Calculated properties

Ta2SnTe6 in C2/m | rSCAN (remark: doubtful: it includes the strain energy of another functional's geometry) | E_f: -0.3 eV atom⁻¹
K2NaCdF6 in I4/m, neutral fluorine vacancy (2-fold site), 30-atom cell, chemical potentials of the pure elements | HSE (remark: doubtful: it includes the strain energy of another functional's geometry) | formation energy E_f: -0.3 eV
LaPtI in P-3m1, 2D form, number of layers: 2 | HISS | computed energy band gap: 1.5 eV
MgYPt2, slab cut parallel to the (110) plane, approximately 7 Å thick, with Al on the outermost Mg sites | r²SCAN | density of states N(E) averaged over approximately E_F ± 0.2 eV: 0.310 states/eV per atom
Ta3WMo2 in P4/mmm, (110) surface, 9.0 Å film | r²SCAN+rVV10 | work function φ: 4.8 eV
AuAg3In2 in P3m1, Mg substituting for Ag (site 4 of 6), 1 in 24 | r²SCAN | density of states N(E) averaged over approximately E_F ± 0.4 eV: 0.318 states/eV per atom
MgLaPt in P4/nmm, cadmium-for-magnesium substitution, 1 of 8 replaced | TM (remark: doubtful: it includes the strain energy of another functional's geometry) | ΔE_sub: 0.0 eV
BaAg12 in C2/m, neutral silver vacancy (site 1 of 3), 26-site supercell, μ_Ba at the Ba-rich limit | r²SCAN+SOC (remark: doubtful: it includes the strain energy of another functional's geometry) | formation energy E_f: 0.8 eV
Co3Si2 in P-3m1, antimony-for-silicon substitution, 1 of 12 replaced | r²SCAN | density of states N(E) averaged over approximately E_F ± 0.4 eV: 0.380 states/eV per atom
In4Ga4Se7Te in Pm, lead-for-indium substitution (site 1 of 4), 1 of 8 replaced | LDA (remark: doubtful: it includes the strain energy of another functional's geometry) | ΔE_sub: 1.3 eV
La4IrPdTe2 in P2/m, neutral carbon in an interstitial position, 32-atom cell, chemical potentials of the pure elements | r²SCAN+SOC (remark: doubtful: it includes the strain energy of another functional's geometry) | formation energy E_f: 1.5 eV
BaRhGe3 in I4mm, (100)-oriented surface, film thickness 9.0 Å | HSE (remark: doubtful: it includes the strain energy of another functional's geometry) | surface formation energy: 0.9 J/m2
Ag2GeS2Te in Imm2, (010)-oriented surface, film thickness 11.9 Å | HISS | computed direct gap E_g,dir: 1.490 eV
BaPd2PSb in I4/mmm, neutral barium vacancy, 30-atom cell, chemical potentials of the pure elements | BLYP (remark: doubtful: it includes the strain energy of another functional's geometry) | formation energy E_f: 3.5 eV
PdPtCo2Ge2 in P4mm, Al substituting for Ge (next to 4 Co, 1 Pd and 4 Pt), 1 in 8 | HSE12s | density of states N(E) averaged over approximately E_F ± 0.4 eV: 0.229 states/eV per atom | spin polarization near the Fermi level: 10.59 % | total spin magnetic moment of the cell: 12.16 Bohr magnetons | largest local magnetic moment (spin contribution): 1.755 Bohr magnetons
BaSb2B2O7 in R32, aluminum-for-boron substitution, 1 of 6 replaced | r²SCAN+D3(BJ)-ATM (remark: doubtful: the cell isn't fully relaxed) | ΔE_sub: -1.6 eV